Calculated properties

- GaAs, complex of substitutional selenium on the arsenic site and a missing gallium atom, charge -1, spin 1/2, about Cs symmetry, nucleus: As with 4 Ga at 2.45 to 2.47 Å, 4.15 Å from the atom with the most spin, mean of 2 alike: HSE06 hybrid DFT (remark: probably depends on the cell's size; the isotropic part lacks core polarization; in a test radical the isotropic part was over 25% off the all-electron value) isotropic hyperfine coupling to arsenic-75 8.55 MHz, ⁷⁵As anisotropic HFCC (A∥ − A_iso)/2 9.90 MHz